compound	case	method	remark	log10 k for the surface reaction of the adsorbed reactant (k in s⁻¹, 100 °C)	log10 k for the surface reaction of the adsorbed reactant (k in s⁻¹, 200 °C)	log10 k for the surface reaction of the adsorbed reactant (k in s⁻¹, 300 °C)	log10 k for the surface reaction of the adsorbed reactant (k in s⁻¹, 400 °C)
α-cristobalite SiO2(101) with 4.9 single silanols per nm²	reaction Ga-O-H* + Sn(NMe2)4 → Ga-O-Sn(NMe2)3* + HNMe2 (next cycle's ligand exchange; following O-H* + GaMe3 → O-GaMe2* + CH4 and then O-GaMe2* + H2O → O-GaMe(OH)* + CH4 and then O-GaMe(OH)* + H2O → O-Ga(OH)2* + CH4; the grafted Ga is bonded to one O and one OH of the surface), 1.63 nm² cell	transition-state theory on HSE06-D3(BJ)//r2SCAN+rVV10 with a ωB97M-V cluster correction	r2SCAN+rVV10 missed its lab check on barriers; a barrierless path may exist; a lower path may exist; the starting surface has a lower form	6.8	8.2	9.0	9.7